DFT results

Within rVV10, monoclinic CBr4 in C2/c (at 4 GPa) is found to have a lowest optical phonon frequency at Γ (imaginary shown as negative) of 23.49 cm⁻¹.